At the rVV10 level, MoSe₃TeW in P1, No. 1 (uniaxially strained by +1% along [001]) (remark: doubtful: it relaxed to a cell whose proportions differ from the given one's by over 8%) shows a calculated energy band gap of 0.73 eV. At the DFT (r2SCAN) level, Sn3Ge3Si6N16 in P1 shows an electron effective mass m* of 0.34 mₑ. At the vdW-DF level, Pd3Al in Pm-3m shows a minimum optical phonon frequency ω_min at the Γ point (imaginary modes negative) of 111.5 cm-1. At the DFT (PBEsol) level, O₈Ti₃V in C2/m, No. 12 ((100)-plane biaxial strain: +1.5%) shows a largest on-site spin moment of 0.683 μB, an E_strain of 4.516 meV per atom and a mean in-plane normal stress in the tension-positive convention of 4.791 GPa. At the DFT (PBEsol) level, AsNb₂O₁₀Sb in Pm, No. 6 (in the SbNb₂VO₁₀ lattice) (remark: doubtful) shows an electronic DOS in a window of about ±0.4 eV centered on the Fermi energy of 0.100 states/eV per atom. At the MACE-MPA-0 (machine-learned potential) level, O₆Pb₂RuZr in I4/m, No. 87 shows a formation energy of -1.86 eV/atom. According to PET-OMat-S (machine-learned potential), C₄Ge₂Si₅Sn in P3m1, No. 156 (uniaxially strained by -1.5% along [11̄00]) has an E_strain of 1.534 meV per atom and a uniaxial normal stress (compression negative) of -2.152 GPa. According to SevenNet-0 (machine-learned potential), Ge₂SeTe in Cm, No. 8 (uniaxially strained by -0.75% along [010]) has an E_strain of 0.202 meV per atom and a uniaxial normal stress (compression negative) of -0.330 GPa.